Calculations on monoclinic Ba₂SrCaSe₂S₂ in P2/m with PBEsol yield an enthalpy of formation of -2.09 eV atom⁻¹.
With HSE06, we obtain for a (010)-oriented surface of monoclinic Ca-Au-Sn compound Ca₃Au₉Sn₂ in C2/m (10.4 Å film) a computed energy band gap of 0.00 eV.
Calculations on Hf_Sn⁰ in a sheet of hafnium tin platinum selenide (HfSnPtSe₆) (36-atom cell, from the pure elements) with PBEsol yield a defect formation energy of -3.06 eV.
Calculations on a (101)-oriented surface of tetragonal Ti-Mo-Co compound Ti₃MoCo₂ in P4/mmm (8.6 Å film) with LDA yield a work function of 4.22 eV.